Computed values

## Mg4SnSiO8 [I-4]
r2SCAN+D3(BJ)-ATM results
conduction-band effective mass: 0.40 m0

## CdAt2 [P42/nmc]
rVV10 results
conduction-band effective mass: 0.11 m0

## PtTeF2 [P21/m]
rev-vdW-DF2 results
conduction-band effective mass: 0.42 m0

## La2YCu3O6 [C2/m]
r2SCAN+D3(BJ)-ATM results
remark: doubtful
conduction-band effective mass: 0.74 m0